When a loss peak (mostly the O-H stretch of hydrogen-bonded OH bonded to Si) in the infrared difference spectrum (after less before, reacting groups only, field normal to the surface, 20 cm-1 line width) of the step O-H* + SiMe3(NMe2) → O-SiMe2(NMe2)* + CH4 on amorphous SiO2 with 4.1 OH per nm² (1.5 nm² cell) is calculated with r2SCAN+rVV10 (remark: not checked against measurements; one small patch, and a learned potential made the glass; noisy force constants; the product may have lower forms), the IR int. loss (normalized per cell, height-matched single line) is 12 km/mol.